First-principles data

When cubic Ti3SnO(211) (Pm-3m) is calculated with r2SCAN, the surface energy σ is 1.39 J m⁻². We ran r2SCAN+rVV10 on tetragonal Ga2SiTe(102) (I-42d) and found that its surface energy σ is 0.85 J m⁻². When the (110) surface of YZrFe4 (F-43m) is calculated with r2SCAN, the surface energy σ is 1.98 J m⁻². We ran r2SCAN on the (31-1) surface of Rb2Mg3H8 (C2/m) and found that its surface energy σ is 0.24 J m⁻².